Simulation summary

ordered Mg0.5Zn0.25Cd0.25Te in Pm (under biaxial strain of +1.2% in the (001) plane) was studied in DFT (PBEsol), where its lowest Γ-point phonon frequency excluding acoustic modes (imaginary reported as negative) equals 32.79 cm^-1, its mean high-frequency relative permittivity equals 7.017 and its static refractive index n(0) averaged over directions equals 2.649.
Within DFT (PBEsol), ordered In0.5Ga0.5Te in R-3m is found to have a formation energy per atom of -0.25 eV/atom.